* S out-diffusion at the Si-terminated tetragonal WSi2(112) surface, 1.2 S atoms/nm², from its most stable site 2.15 to 4.3 Å deep to that up to 2.15 Å deep: BEEF-vdW on rescaled rev-vdW-DF2 geometries (remark: not checked against measurements; metastable, as a structure with a displaced host atom lies over 1 eV lower; a lower route may have been missed; the saddle leads to a state with a displaced host atom; not the effective barrier, as the route passes a lower minimum that would trap the atom) saddle-point energy relative to the initial site, ZPE not included 0.63 eV